Computed values

ωB97X-D3(BJ) gives the gas-phase ligand exchange MnCp2 + AlCl3 → MnCpCl + AlCpCl2 (remark: a ground state's spin is unsure) a bond length r(Mn–C) (reactant 1, reacting bond) of 2.39 angstrom, a Mayer bond order of the reacting Mn-C bond in the first reactant of 1.41 and a Hirshfeld charge of Mn in the first reactant of 0.37 e.